DFT results

Calculations on the band of the antisymmetric deformation of CH3 bonded to C (2 modes per cell) at the reacting site after the step O-H* + Ru(EtCp)(dmpd) → O-Ru(EtCp)* + Hdmpd (dmpd = 2,4-dimethylpentadienyl) on (-111) facet of monoclinic HfO2 hydroxylated to 2.3 terminal and 2.3 bridging OH sites per nm² (1.3 nm² cell) with r2SCAN+rVV10 (remark: such values missed their lab check in r2SCAN+rVV10; the product may have lower forms) yield a harmonic wavenumber (intensity-weighted mean) of 1492 cm-1 and a harmonic wavenumber with D in place of H of 1073 cm-1.

Calculations on the band of the bend of OH bonded to Si (mixed with the Si-O stretch of OH bonded to Si; 2 modes per cell) at the reacting site after the step O-H* + Si(nPr)Cl3 → O-SiCl3* + C3H8 on OH-terminated α-cristobalite SiO2(101) with 4.9 single Si-OH groups per nm² (1.6 nm² cell) with DFT (PBEsol) (remark: such values missed their lab check in r2SCAN+rVV10; the product may have lower forms) yield a harmonic wavenumber (intensity-weighted mean) of 866 cm-1.

With rev-vdW-DF2, we obtain for the band of the rock of CH3 bonded to C (mixed with the O-C stretch of CH2 bonded to C and O; C-C stretch of CH3 bonded to C; the 2nd highest in wavenumber of 3 such; 3 modes per cell) at the reacting site after the step O-H* + Si(OEt)4 → O-Si(OEt)3* + EtOH on amorphous InGaZnO4 with a surface OH density of 6.9 nm⁻² (1.2 nm² cell) (remark: such values missed their lab check in r2SCAN+rVV10; one small patch, and a learned potential made the glass; the product may have lower forms) a harmonic wavenumber (intensity-weighted mean) of 1086 cm-1.

With DFT (PBEsol), we obtain for the band of the rock of CH3 bonded to O (4 modes per cell) at the reacting site after the step N-H* + Si(nPr)(OMe)3 → N-Si(nPr)(OMe)2* + MeOH on β-Si3N4(0001) with 6.0 NH2/nm² and 6.0 NH/nm² (1.5 nm² cell) (remark: such values missed their lab check in r2SCAN+rVV10; the product may have lower forms) a harmonic wavenumber (intensity-weighted mean) of 1155 cm-1.

With DFT (PBEsol), we obtain for the band of the antisymmetric C-H stretch of CH3 bonded to Si (4 modes per cell) at the reacting site before the step O-H* + O-SiMe2(NMe2)* → (O)2SiMe2* + HNMe2 (earlier: SiMe2(NMe2)2 binds at O-H and loses NMe2 as HNMe2) on hydroxylated α-Al2O3(0001), with 15.3 bridging OH per nm² (1.4 nm² cell) (remark: such values missed their lab check in r2SCAN+rVV10) a harmonic wavenumber (intensity-weighted mean) of 3027 cm-1.

Calculations on the band of the S-H stretch of weakly hydrogen-bonded SH2 bonded to Zn (the lower in wavenumber of 2 such; one mode per cell) at the reacting site before the step S-H* + HfCl4 → S-HfCl3* + HCl on ZnS(110) (B3 structure) with a partially dissociated H2S layer (1:1 with surface Zn, one-third present as SH + H) (1.2 nm² cell) with r2SCAN+rVV10 yield a harmonic wavenumber of 2342 cm-1 and a harmonic wavenumber with D in place of H of 1685 cm-1.

With DFT (r2SCAN), we obtain for the (O_Se + P_Se) complex in 2H-tungsten diselenide (2H polytype, at the measured lattice, charge 0, C1 symmetry, local vibrational mode: the 5th highest of 7, mainly a stretch of W-P) a harmonic wavenumber of 352 cm-1.

With rev-vdW-DF2, we obtain for the band of the Ge-Si stretch of SiH3 bonded to Ge (mixed with the motion of the slab's own bonds; one mode per cell) at the reacting site after the step SiH3CH3(g) → SiH3* + CH3* (at the two atoms of one dimer (bare Si and bare Ge)) on Si(001)-2×1 with all other surface sites capped by H (2.4 nm² cell) (remark: the product may have lower forms; less sure, as it couples to atoms that were held) a harmonic wavenumber of 344 cm-1.

With DFT (PBEsol), we obtain for the band of the antisymmetric Ti-O stretch of O bonded to three Ru and Ti (mixed with the Ru-O stretch of O bonded to three Ru and Ti; one mode per cell) at the reacting site after the step TiCl4 → TiCl3* + Cl* on (2×2)-O/Ru(0001), 0.25 ML in hcp hollow sites (1.0 nm² cell) (remark: such values missed their lab check in r2SCAN+rVV10; the product may have lower forms) a harmonic wavenumber of 512 cm-1.

Calculations on the band of the symmetric N-C stretch of CH3 bonded to N (3 modes per cell) at the reacting site after the step Si-H* + Hf(NMe2)4 → Si-Hf(NMe2)3* + HNMe2 on Si0.5Ge0.5(100)-(2×1) at 1 ML H coverage (one H on each dimer atom) (1.2 nm² cell) with DFT (PBEsol) (remark: one random arrangement of the alloy; the product may have lower forms) yield a harmonic wavenumber (intensity-weighted mean) of 952 cm-1.

Calculations on Si on Al's site next to interstitial H in rhombohedral LaAlO3 (R-3c) (charge 0, C1 symmetry, local vibrational mode: the highest of 3) with RPBE at r2SCAN's lattice (remark: may depend on the cell's size and k-points) yield a harmonic wavenumber of 1571 cm-1.

Calculations on the band of the in-plane vibration of H bonded to three Mo (mixed with the up-and-down vibration of H bonded to three Mo; the higher in wavenumber of 2 such; one mode per cell) at the reacting site after the step SiHMe3 → SiMe3* + H* on clean Mo(110) surface (1.1 nm² cell) with r2SCAN+rVV10 (remark: such values missed their lab check in r2SCAN+rVV10; the product may have lower forms) yield a harmonic wavenumber of 835 cm-1 and a harmonic wavenumber with D in place of H of 591 cm-1.

Calculations on the band of the rock of CH3 bonded to C (mixed with the twist of CH2 bonded to C and Zn; the 3rd highest in wavenumber of 4 such; 3 modes per cell) at the reacting site after the step ZnEt2 → ZnEt* + Et* on clean Rh(111) surface (1.0 nm² cell) with rev-vdW-DF2 (remark: such values missed their lab check in r2SCAN+rVV10; the product may have lower forms) yield a harmonic wavenumber (intensity-weighted mean) of 898 cm-1.

Calculations on N on S's site next to interstitial H in 2H-WS2 (P63/mmc) (2H polytype, at the measured lattice, charge 0, C3v symmetry, local vibrational mode: the 2nd highest of 4, a bend or wag of H across its bond to N, 2-fold degenerate) with RPBE yield a harmonic wavenumber of 887 cm-1.

Calculations on the (B_Ga + Be_i) complex in alpha-gallium nitride (charge 0, C1 but nearly Cs symmetry, local vibrational mode: the 3rd highest of 13) with DFT (r2SCAN) yield a harmonic wavenumber of 930 cm-1, a harmonic wavenumber (¹⁰B in place of ¹¹B at the defect's B) of 931 cm-1 and a harmonic wavenumber (¹⁵N in place of ¹⁴N at an N 1.43 Å from the defect's B) of 923 cm-1.

Calculations on the (Be_Si + P_Si) complex in 4H-silicon carbide (P63mc, no. 186) (4H polytype, charge 0, C1 symmetry, local vibrational mode: the 3rd highest of 3, mainly a stretch of C-Be, in a phonon gap) with HSE06 at r2SCAN's lattice (remark: its lab check passed, but had no case like this) yield a harmonic wavenumber of 689 cm-1.